First-principles data

| Compound | Symmetry | Case | Method | Remark | Result |
|---|---|---|---|---|---|
| C<sub>4</sub>H<sub>12</sub>Br<sub>4</sub>CuN<sub>2</sub> | C2/c, monoclinic | at 6 GPa | r²SCAN+D4 | - | cell volume per atom 10 Å³ per atom |
| scheelite YNbO<sub>4</sub> | - | -2% biaxial strain in the (001) plane | DFT-PBEsol | - | median ħω of optical transitions 7.987 eV; E<sub>strain</sub> 11.41 meV per atom; avg. in-plane stress (+ = tension) -7.447 GPa |
| ε-TeI<sub>4</sub> | - | +2.4% biaxial strain in the (001) plane | rev-vdW-DF2 | - | cell volume per atom 43 Å³ per atom |
| IrNi5CuAg | Immm | - | SOGGA | - | net magnetic moment μ 0.2 μB/atom |
| ordered Cd<sub>0.75</sub>Mg<sub>0.125</sub>Zn<sub>0.125</sub>S<sub>0.75</sub>Se<sub>0.25</sub> | Fmm2, orthorhombic | +1.2% biaxial strain in the (010) plane | M06-SX | - | computed lowest direct bandgap 2.097 eV |
| YPt<sub>2</sub>Al | P6<sub>3</sub>/mmc, hexagonal | - | DFT-r2SCAN | - | K<sub>0</sub> 138 GPa |
| Ni<sub>5</sub>Pd | P4/mmm, tetragonal | spins ferromagnetic | DFT-PBEsol | - | heat of formation 0.0 eV atom⁻¹ |
| Pt3Ag5 | Cmmm | - | SevenNet-l3i5 (machine-learned potential) | - | cell volume per atom 17 Å³ per atom |
| TaMoRh8 | Cmmm | +1% biaxial strain in the (001) plane | DFT-r2SCAN | - | longest Rh bond length in the first coordination shell 2.774 Å; strain along the (001) plane normal -1.109 % |
| stannite-type Cu<sub>2</sub>ZnSnS<sub>4</sub> | - | - | BEEF-vdW | doubtful: the gap is so narrow that the bands may be crossed or inverted | computed energy band gap 0.0 eV |
| KSbF<sub>6</sub> | R-3, rhombohedral | - | N12 | - | shear modulus (VRH average) 5.30 GPa; E<sub>Hill</sub> 13.77 GPa; c<sub>11</sub> 20.06 GPa; c<sub>12</sub> 9.62 GPa; c<sub>13</sub> 5.60 GPa |
| ordered Ta<sub>0.5</sub>Nb<sub>0.5</sub>RuCu<sub>2</sub> | Pmm2, orthorhombic | +2% uniaxial strain along [001] | PET-OMAD-S (machine-learned potential) | - | cell volume per atom 14 Å³ per atom |